Calculations on VMoSb4 [Cm] with PET-OMAD-S (machine-learned potential) yield an E_f of -0.11 eV atom⁻¹. Calculations on trigonal HgNaCsF₆ [P3m1] with DFT-LDA (remark: doubtful: it includes the strain energy of another functional's geometry) yield an E_f of -1.87 eV atom⁻¹.